Ba2Pd4GaSn (space group #25) by r²SCAN+rVV10 => signed distance to the hull of all other phases (positive above) 31 meV per atom, total density of states (TDOS) at EF 0.37 per eV per atom
AgHgOBr (space group #14) by r²SCAN+rVV10 => signed distance to the hull of all other phases (positive above) 48 meV per atom
CrVCl4 (space group C2/c) by r²SCAN+U+rVV10 => signed distance to the hull of all other phases (positive above) 61 meV per atom
MgNiH4 (space group Cmcm) by r2SCAN meta-GGA => signed distance to the hull of all other phases (positive above) 39 meV per atom, total density of states (TDOS) at EF 0.15 per eV per atom
LuAg2Zn (space group Fm-3m) by r2SCAN meta-GGA => signed distance to the hull of all other phases (positive above) 83 meV per atom
ZrNI (zirconium nitride iodide) (space group #14) by r²SCAN+rVV10 => signed distance to the hull of all other phases (positive above) -132 meV per atom
NaHS (space group P3112) by r2SCAN meta-GGA => signed distance to the hull of all other phases (positive above) 13 meV per atom
Cs2ScInBr6 (space group #225) by r²SCAN+rVV10 => signed distance to the hull of all other phases (positive above) 39 meV per atom